First-principles data

Within r²SCAN, Ga₃AsP₂O₁₂ (C2) (ε_biax = +1.6% in the (100) plane) is found to have a strain energy E_s of 1.760 meV/atom and a mean in-plane stress σ_∥ (positive = tensile) of 1.333 GPa.
FeCoB (Amm2) (-1.5% uniaxial strain along [100]) was studied in PET-OMat-S (machine-learned potential), where its strain energy E_s equals 1.951 meV/atom and its uniaxial stress (+ tensile, − compressive) equals -4.757 GPa.
ZrTa₅C₆ (P3̄m1) (+2% [112̄0] uniaxial strain) was studied in PET-OMat-S (machine-learned potential), where its strain energy E_s equals 5.770 meV/atom and its uniaxial stress (+ tensile, − compressive) equals 8.058 GPa.
WMo₃SeTe₇ (Pm) (+2.4% equibiaxial strain in (001), other strain components zero) was studied in r2SCAN+D3(BJ) (remark: doubtful), where its strain energy E_s equals 14.96 meV/atom.
Heusler TiCo₂Mn ([110], [001] shear strain component = +2.4%) was studied in PET-OMat-S (machine-learned potential), where its strain energy E_s equals 2.323 meV/atom and its shear stress σ_s equals 2.493 GPa.
Within GGA-PBEsol, CePdGa₆ (P4/mmm) (-3% equibiaxial strain in (100), other strain components zero) is found to have a strain energy E_s of 24.64 meV/atom and a mean in-plane stress σ_∥ (positive = tensile) of -7.788 GPa.
Within PET-OMAD-S+D3(BJ) (machine-learned potential), Mo₂S₃Te (P3m1) (+1.5% [0001] uniaxial strain) is found to have a strain energy E_s of 1.009 meV/atom and a uniaxial stress (+ tensile, − compressive) of 1.234 GPa.
Within LDA, YSc₄N₅ (C2/m) (ε_biax = +1% in the (001) plane) is found to have a strain energy E_s of 3.502 meV/atom and a mean in-plane stress σ_∥ (positive = tensile) of 4.648 GPa.
Within PET-OMAD-S+D3(BJ) (machine-learned potential), La₃ScO₆ (R3) (+1.6% equibiaxial strain in (0001), other strain components zero) is found to have a strain energy E_s of 6.996 meV/atom and a mean in-plane stress σ_∥ (positive = tensile) of 3.924 GPa.
3C-SiC (F-43m) (+2.4% uniaxial strain along [001]) was studied in GFN1-xTB (tight binding), where its strain energy E_s equals 4.972 meV/atom and its uniaxial stress (+ tensile, − compressive) equals 5.978 GPa.
Cd₅Hg₂SeTe₆ (Imm2) (ε_biax = +3% in the (001) plane) was studied in Stillinger-Weber (force field), where its strain energy E_s equals 10.76 meV/atom and its mean in-plane stress σ_∥ (positive = tensile) equals 1.702 GPa.
Within PET-MAD-S 1.6 (machine-learned potential), SnSi5 (P3m1) (+1.2% shear strain between [0001] and [11-20]) is found to have a strain energy E_s of 0.358 meV/atom and a shear stress σ_s of 0.432 GPa.
K2Na2OI2 (I4/mmm) (+3.6% shear strain between [100] and [001]) was studied in GGA-PBEsol, where its strain energy E_s equals 0.632 meV/atom and its shear stress σ_s equals 0.186 GPa.
Within GGA-PBE, SiO₂ (silicon(IV) oxide) (P6₂22) (ε_biax = +0.5% in the (0001) plane) is found to have a strain energy E_s of 0.324 meV/atom and a mean in-plane stress σ_∥ (positive = tensile) of 0.743 GPa.
Within PET-OMat-S (machine-learned potential), IrNi₇Si₈ (Cm) (ε_biax = +2% in the (001) plane) is found to have a strain energy E_s of 8.015 meV/atom and a mean in-plane stress σ_∥ (positive = tensile) of 4.952 GPa.
CdZn₂O₃ (Cmc2₁) (ε_biax = -1% in the (001) plane) was studied in MACE-MPA-0 (machine-learned potential), where its strain energy E_s equals 1.418 meV/atom and its mean in-plane stress σ_∥ (positive = tensile) equals -1.663 GPa.
TaVWN₃ (Amm2) (+2.4% [001] uniaxial strain, lateral dimensions fixed) was studied in PET-OMat-S (machine-learned potential), where its strain energy E_s equals 10.95 meV/atom and its uniaxial stress (+ tensile, − compressive) equals 13.99 GPa.
Ba₃HfTi₂O₉ (P4mm) (-3% [001] uniaxial strain) was studied in MACE-MPA-0 (machine-learned potential), where its strain energy E_s equals 6.858 meV/atom and its uniaxial stress (+ tensile, − compressive) equals -6.561 GPa.
Hf₂TiMoN₄ (R3m) (+2.25% equibiaxial strain in (112̄0), other strain components zero) was studied in PET-OMAD-S (machine-learned potential), where its strain energy E_s equals 17.13 meV/atom and its mean in-plane stress σ_∥ (positive = tensile) equals 11.25 GPa.
Within SevenNet-l3i5 (machine-learned potential), HfGeW₂O₁₀ (Pmm2) (ε_biax = -3% in the (001) plane) is found to have a strain energy E_s of 33.61 meV/atom and a mean in-plane stress σ_∥ (positive = tensile) of -13.81 GPa.
Within r2SCAN+rVV10, Mo4SSe3Te4 (Pm) (-0.8% uniaxial strain along [010]) is found to have a strain energy E_s of 0.728 meV/atom and a uniaxial stress (+ tensile, − compressive) of -1.197 GPa.
Within SevenNet-0 (machine-learned potential), Cu₂In₂SnSb (P4̄m2) (ε_biax = +1.5% in the (001) plane) is found to have a strain energy E_s of 2.391 meV/atom and a mean in-plane stress σ_∥ (positive = tensile) of 1.085 GPa.
Within MACE-MPA-0 (machine-learned potential), a two-dimensional structure of GeBi₂STe₃ (uniaxial strain ε_yy = +1.5%, y in-plane and ⊥ shortest lattice vector) is found to have a strain energy E_s of 0.971 meV/atom and a uniaxial membrane stress (negative in compression) of 0.910 N/m.
CdHgSeTe (R3m) (+1% uniaxial strain along [0001], other dimensions held) was studied in Stillinger-Weber (force field), where its strain energy E_s equals 0.752 meV/atom and its uniaxial stress (+ tensile, − compressive) equals 0.772 GPa.
Within SevenNet-0 (machine-learned potential), rhombohedral BiFeO3 (R3c) (+1.5% biaxial strain in the (0001) plane, other dimensions held) is found to have a strain energy E_s of 4.225 meV/atom and a mean in-plane stress σ_∥ (positive = tensile) of 3.435 GPa.
RhPtCo3Al10 (Pm) (+1.5% biaxial strain in the (001) plane) was studied in PET-OMAD-S (machine-learned potential), where its strain energy E_s equals 4.982 meV/atom and its mean in-plane stress σ_∥ (positive = tensile) equals 3.318 GPa.
Within CHGNet 0.3.0 (machine-learned potential), NiCu₂Zn (P4/mmm) (ε_biax = -0.8% in the (001) plane) is found to have a strain energy E_s of 0.591 meV/atom and a mean in-plane stress σ_∥ (positive = tensile) of -1.059 GPa.
FeOF (iron(III) oxyfluoride) (Pmn2₁) (ε_biax = -3.6% in the (001) plane) was studied in r²SCAN (remark: doubtful), where its strain energy E_s equals 17.50 meV/atom.
MnP-type NiSi (Pnma) (-1% biaxial strain in the (001) plane) was studied in GGA-PBE (remark: doubtful), where its strain energy E_s equals 2.345 meV/atom.
Ge₃Si (P6̄m2) (+3% [0001] uniaxial strain) was studied in GFN1-xTB (tight binding), where its strain energy E_s equals 7.334 meV/atom and its uniaxial stress (+ tensile, − compressive) equals 3.246 GPa.
HfSnS₂Se₂ (P3m1) (-0.75% [112̄0] uniaxial strain) was studied in rVV10, where its strain energy E_s equals 0.465 meV/atom and its uniaxial stress (+ tensile, − compressive) equals -0.803 GPa.
Within EAM (force field), WMo₃ (P2/m) (+2.4% [001] uniaxial strain, lateral dimensions fixed) is found to have a strain energy E_s of 12.71 meV/atom and a uniaxial stress (+ tensile, − compressive) of 10.50 GPa.